crystal	case	theory	remark	energy cost of removing a neutral SiF3 group with both fragment and surface held rigid [eV]
surface formed when 16.9 F atoms per nm² are added to clean Si(100) with p(2×2) dimer buckling	recoil ejection of SiF3 from the surface, entire SiF3 fragment knocked perpendicularly away from the surface, initially held by 1 Si–Si bond with its Si atom 0.67 Å lower than the highest atom, lateral cell area 1.18 nm², 0 K	PBEsol on r2SCAN geometries	the same calculation in r2SCAN missed its lab check on differences between elements' cohesive energies	2.88